MACE-MPA-0+D3(BJ) (machine-learned potential) run on ordered SrSi0.5Ge0.5H6 in #166, (0001) in-plane biaxial strain of +1.2% finished: strain-induced change in total energy = 0.712 meV/atom, ⟨σ_∥⟩ (tension positive) = 0.910 GPa
r²SCAN+SOC run on ordered Mg0.6Hg0.4Te in #119 finished: calculated bandgap energy = 0.83 eV
DFT (PBEsol) run on Ag3PS4 in #31 finished: average electron effective mass = 0.20 m₀
PET-OMat-S (machine-learned potential) run on TiCaK2Se4 in #2, ordered variant in P-1 finished: formation energy = -1.38 eV per atom